When Ag3AlGa2S6 (P31m) (P31m order with 33% unlike pairs) is calculated with LDA (remark: doubtful: it includes the strain energy of another functional's geometry), the energy difference ΔE with respect to the P31m arrangement having 67% dissimilar-atom pairs is -0.324 meV/atom.